Compound & System & Theory & Remark & FS segregation energy with the solute in its most stable site on either fracture surface, substitutional site in bulk Cu as zero (negative = bound) [eV] \\
\hline
Al-doped Cu Σ5 (310)[001] symmetric tilt grain boundary (fcc) & 0.81 nm² per solute atom & r2SCAN & not checked against measurements & -0.06 \\